{"formula": "Tl2SrCaF6", "sg": "P21/c", "xc": "DFT (r2SCAN)", "electric field gradient Vzz at Tl [×10²¹ V/m²]": -3.83, "ηQ(Tl)": 0.78, "electric field gradient Vzz at Sr [×10²¹ V/m²]": -3.06, "ηQ(Sr)": 0.91, "absolute value of eQV_zz/h at the strontium nucleus [MHz]": 22.5, "Sr NQR frequency ν_NQR (highest line) [MHz]": 3.49}
{"formula": "Sr2Ca2Cu3GaO9", "sg": "No. 46", "xc": "DFT (r2SCAN)", "electric field gradient Vzz at Sr [×10²¹ V/m²]": -4.08, "ηQ(Sr)": 0.47, "absolute value of eQV_zz/h at the strontium nucleus [MHz]": 30.1, "Sr NQR frequency ν_NQR (highest line) [MHz]": 4.92, "electric field gradient Vzz at Ca [×10²¹ V/m²]": -1.71, "ηQ(Ca)": 0.10}
{"formula": "Y2CoAl4Ge2", "sg": "No. 139", "xc": "DFT (r2SCAN)", "electric field gradient Vzz at Y [×10²¹ V/m²]": 1.74, "ηQ(Y)": 0.00, "electric field gradient Vzz at Co [×10²¹ V/m²]": 2.32, "ηQ(Co)": 0.00, "absolute value of eQV_zz/h at the cobalt nucleus [MHz]": 23.5, "Co NQR frequency ν_NQR (highest line) [MHz]": 5.04}
{"formula": "CaMn2Ga9", "sg": "No. 191", "xc": "DFT (r2SCAN)", "electric field gradient Vzz at Ca [×10²¹ V/m²]": -0.80, "ηQ(Ca)": 0.00, "absolute value of eQV_zz/h at the calcium nucleus [MHz]": 0.792, "Ca NQR frequency ν_NQR (highest line) [MHz]": 0.170, "electric field gradient Vzz at Mn [×10²¹ V/m²]": 3.41, "ηQ(Mn)": 0.00}
{"formula": "Hf3TaN", "sg": "Pmn21", "xc": "DFT (r2SCAN)", "electric field gradient Vzz at Ta [×10²¹ V/m²]": -18.6, "ηQ(Ta)": 0.06, "absolute value of eQV_zz/h at the tantalum nucleus [MHz]": 1424, "Ta NQR frequency ν_NQR (highest line) [MHz]": 305, "electric field gradient Vzz at N [×10²¹ V/m²]": -0.22, "ηQ(N)": 0.60}
{"formula": "Ni6Rh2Pt", "sg": "No. 12", "xc": "DFT (r2SCAN)", "electric field gradient Vzz at Rh [×10²¹ V/m²]": 2.00, "ηQ(Rh)": 0.05}
{"formula": "YCuW2O8", "sg": "No. 13", "xc": "DFT (r2SCAN)", "electric field gradient Vzz at W [×10²¹ V/m²]": 22.2, "ηQ(W)": 0.89}
{"formula": "NaTbO2", "sg": "No. 141", "xc": "DFT (r2SCAN)", "electric field gradient Vzz at Na [×10²¹ V/m²]": 2.34, "ηQ(Na)": 0.00, "absolute value of eQV_zz/h at the sodium nucleus [MHz]": 5.89, "Na NQR frequency ν_NQR (highest line) [MHz]": 2.94, "electric field gradient Vzz at O [×10²¹ V/m²]": -0.61, "ηQ(O)": 0.96}
{"formula": "Li3ErAs2", "sg": "No. 164", "xc": "DFT (r2SCAN)", "electric field gradient Vzz at As [×10²¹ V/m²]": 0.78, "ηQ(As)": 0.00, "absolute value of eQV_zz/h at the arsenic nucleus [MHz]": 5.84, "As NQR frequency ν_NQR (highest line) [MHz]": 2.92}
{"formula": "Ba2AgO", "sg": "No. 14", "xc": "r²SCAN+rVV10", "electric field gradient Vzz at Ag [×10²¹ V/m²]": 7.09, "ηQ(Ag)": 0.60, "electric field gradient Vzz at O [×10²¹ V/m²]": -0.68, "ηQ(O)": 0.88, "absolute value of eQV_zz/h at the oxygen nucleus [MHz]": 0.418, "O NQR frequency ν_NQR (highest line) [MHz]": 0.113}
{"formula": "MoNi9In2", "sg": "No. 123", "xc": "DFT (r2SCAN)", "electric field gradient Vzz at Mo [×10²¹ V/m²]": 3.12, "ηQ(Mo)": 0.00, "absolute value of eQV_zz/h at the molybdenum nucleus [MHz]": 1.66, "Mo NQR frequency ν_NQR (highest line) [MHz]": 0.497, "electric field gradient Vzz at In [×10²¹ V/m²]": 0.96, "ηQ(In)": 0.00}
{"formula": "TlSr3RhO6", "sg": "No. 167", "xc": "DFT (r2SCAN)", "electric field gradient Vzz at Tl [×10²¹ V/m²]": -19.4, "ηQ(Tl)": 0.00, "electric field gradient Vzz at Sr [×10²¹ V/m²]": 4.00, "ηQ(Sr)": 0.67, "absolute value of eQV_zz/h at the strontium nucleus [MHz]": 29.5, "Sr NQR frequency ν_NQR (highest line) [MHz]": 4.73}
{"formula": "MgRhPd6", "sg": "No. 123", "xc": "DFT (r2SCAN)", "electric field gradient Vzz at Mg [×10²¹ V/m²]": 0.05, "ηQ(Mg)": 0.00, "absolute value of eQV_zz/h at the magnesium nucleus [MHz]": 0.242, "Mg NQR frequency ν_NQR (highest line) [MHz]": 0.073, "electric field gradient Vzz at Rh [×10²¹ V/m²]": -0.40, "ηQ(Rh)": 0.00}
{"formula": "SrZnOSe", "sg": "No. 186", "xc": "DFT (r2SCAN)", "electric field gradient Vzz at Sr [×10²¹ V/m²]": 9.85, "ηQ(Sr)": 0.00, "absolute value of eQV_zz/h at the strontium nucleus [MHz]": 72.7, "Sr NQR frequency ν_NQR (highest line) [MHz]": 12.1, "electric field gradient Vzz at Zn [×10²¹ V/m²]": -7.12, "ηQ(Zn)": 0.00}
{"formula": "KCuHfTeSe2", "sg": "No. 11", "xc": "r²SCAN+rVV10", "electric field gradient Vzz at Te [×10²¹ V/m²]": 14.6, "ηQ(Te)": 0.85}
{"formula": "Ni2FeSi", "sg": "No. 123", "xc": "DFT (r2SCAN)", "electric field gradient Vzz at Ni [×10²¹ V/m²]": -3.53, "ηQ(Ni)": 0.29, "absolute value of eQV_zz/h at the nickel nucleus [MHz]": 13.8, "Ni NQR frequency ν_NQR (highest line) [MHz]": 7.00, "electric field gradient Vzz at Fe [×10²¹ V/m²]": 2.48, "ηQ(Fe)": 0.00}
{"formula": "K3Na3CaI8", "sg": "No. 166", "xc": "r²SCAN+rVV10", "electric field gradient Vzz at K [×10²¹ V/m²]": -0.69, "ηQ(K)": 0.09, "absolute value of eQV_zz/h at the potassium nucleus [MHz]": 0.999, "K NQR frequency ν_NQR (highest line) [MHz]": 0.500, "electric field gradient Vzz at Na [×10²¹ V/m²]": 0.078, "ηQ(Na)": 0.07}
{"formula": "rhodium(III) oxide(II)", "xc": "DFT (r2SCAN)", "electric field gradient Vzz at Rh [×10²¹ V/m²]": -2.96, "ηQ(Rh)": 0.92}
{"formula": "YbRu4B4", "sg": "No. 142", "xc": "DFT (r2SCAN)", "electric field gradient Vzz at Ru [×10²¹ V/m²]": -6.39, "ηQ(Ru)": 0.50, "absolute value of eQV_zz/h at the ruthenium nucleus [MHz]": 71.1, "Ru NQR frequency ν_NQR (highest line) [MHz]": 20.4, "electric field gradient Vzz at B [×10²¹ V/m²]": 0.43, "ηQ(B)": 0.83}
{"formula": "La6CoZn2", "sg": "No. 189", "xc": "DFT (r2SCAN)", "electric field gradient Vzz at Co [×10²¹ V/m²]": 5.71, "ηQ(Co)": 0.00, "absolute value of eQV_zz/h at the cobalt nucleus [MHz]": 58.0, "Co NQR frequency ν_NQR (highest line) [MHz]": 12.4, "electric field gradient Vzz at Zn [×10²¹ V/m²]": 3.67, "ηQ(Zn)": 0.00}
{"formula": "InAlVF6", "sg": "P312", "xc": "r²SCAN+U", "electric field gradient Vzz at F [×10²¹ V/m²]": -5.80, "ηQ(F)": 0.92}
{"formula": "CeEuPt2Ge4", "sg": "Amm2", "xc": "DFT (r2SCAN)", "electric field gradient Vzz at Eu [×10²¹ V/m²]": 4.59, "ηQ(Eu)": 0.37, "absolute value of eQV_zz/h at the europium nucleus [MHz]": 100, "Eu NQR frequency ν_NQR (highest line) [MHz]": 29.3}
{"formula": "YCrC2", "sg": "No. 194", "xc": "DFT (r2SCAN)", "electric field gradient Vzz at C [×10²¹ V/m²]": -0.22, "ηQ(C)": 0.36}
{"formula": "C15H19N", "sg": "No. 2", "xc": "r²SCAN+rVV10", "electric field gradient Vzz at N [×10²¹ V/m²]": -10.9, "ηQ(N)": 0.02, "absolute value of eQV_zz/h at the nitrogen nucleus [MHz]": 5.39, "N NQR frequency ν_NQR (highest line) [MHz]": 4.07}